Simulation summary

When the neutral F vacancy in F2 H4 N2 Sn1 in C2/m (36 atoms/cell) is calculated with vdW-DF (remark: doubtful: the moment doesn't fit the electron count, so bands are partly filled on this k-mesh), the cell spin magnetic moment is 0.876 Bohr magnetons and the maximum atom-resolved spin moment is 0.370 Bohr magnetons.